DFT results

## ZnSe [F-43m], in shear on (111) along [1-10], other stresses relaxed
r2SCAN results
separation of the zinc–selenium neighbours most extended by the load when sheared to 38.5% strain: 2.567 Å
separation of the zinc–selenium neighbours most extended by the load when sheared to 42% strain: 2.591 Å
separation of the zinc–selenium neighbours most extended by the load when sheared to 45.5% strain: 2.615 Å